monoclinic ZrRb2Te3 (space group P2_1/c, monoclinic) by r2SCAN → shear modulus 5 GPa, Young's modulus 14 GPa
tetragonal Zn4Rh2La (space group P4_2/mnm, tetragonal) by r2SCAN → shear modulus 25 GPa, Young's modulus 70 GPa